{"formula": "orthorhombic iron ditelluride", "case": "holes", "xc": "HSE06+SOC", "maximum S²σ/τ at 300 K [×10¹⁰ W/(m K² s)]": 5.3, "maximum S²σ/τ at 600 K [×10¹⁰ W/(m K² s)]": 14, "maximum S²σ/τ at 900 K [×10¹⁰ W/(m K² s)]": 25}
{"formula": "cubic BP (110)/cubic PbS (100) junction", "xc": "r2SCAN+rVV10 with HSE06 band edges", "remark": "this method missed its lab check", "ΔEc (BP relative to PbS) [eV]": 0.90}
{"formula": "pyrite-type nickel disulfide", "sg": "Pa-3", "xc": "PBE", "remark": "in its own antiferromagnetic order", "net magnetic moment μ [μB per atom]": 0.00}
{"formula": "Cu(001) on SiO2(111) (α-cristobalite structure)", "xc": "r2SCAN+rVV10", "remark": "this method failed a lab check: a work of adhesion's change between two substrates", "separation work [J/m2]": 0.31, "work of adhesion (capped at twice the metal surface energy) [J/m2]": 0.31, "Young contact angle θY [°]": 148, "experimental value": "Cu on SiO2: work of adhesion = 1.44 J/m² (1273 K, solid metal, contact angle)"}